DFT results

monoclinic hafnium(IV) oxide, W_Hf-V_Hf, charge -1, spin 1/2, about C1 symmetry, nucleus: Hf with 7 O at 2.05 to 2.26 Å, 3.63 Å from the atom with the most spin by DD-PBE0 on HSE06 geometries (remark: this charge is never the stable one) => Voronoi spin population of the atom 0.000 electrons